Computed values

According to DD-PBE0 on HSE06 geometries, substitutional Cl on the O site adjacent to a vacant O site in monoclinic zirconia (P21/c, no. 14) (charge 0, spin 1/2, on the O site with 3 Zr at a mean 2.09 Å and the O site with 3 Zr at a mean 2.09 Å, about C1 symmetry, nucleus: Zr with 5 O at 2.11 to 2.34 Å and 1 Cl at 2.42 Å, with the most spin) (remark: hardly checked against measurements for such a metal; the orbital term is left out, and may be large; the isotropic part lacks core polarization) has an axial ⁹¹Zr hyperfine coupling b (A∥ = a + 2b) of 12.1 MHz.